Simulation summary

PBEsol gives a cadmium dopant on a nickel site in CsCl-type NiAl (1-in-16 replacement) a density of states N(E) averaged over approximately EF ± 0.4 eV of 0.405 states/eV per atom.

SevenNet-l3i5 (machine-learned potential) gives In6Ga2PtO8 [Fm-3m] a ΔHf of -1.47 eV atom⁻¹.

r2SCAN predicts that a neutral C-on-N antisite (next to 6 Ti) in HfTi3C2N2 [P4/mmm] (32-atom cell, from the pure elements) has a formation energy of 1.62 eV.

r2SCAN gives Ba3Pd4Zn4 [I-43m, #217] a volume per atom of 23.4 Å³ per atom.

SOGGA gives Ba2Cu3NiP8 [P-4m2] a volume per atom of 17.8 Å³ per atom.

PBEsol predicts that a neutral iridium antisite on the cobalt site (site 2 of 2) in Mn2IrCo2PtGa2 [P-4m2, #115] (32-atom cell, chemical potentials of the pure elements) has a formation energy of -0.10 eV.

HSE06 predicts that Cs3RbTl2Cl10 [Pmm2, #25] has a calculated E_gap of 3.55 eV.

r2SCAN predicts that a niobium dopant on a titanium site in a sheet of TiPtSe4 (1-in-6 replacement) has a ΔE_sub of 1.41 eV.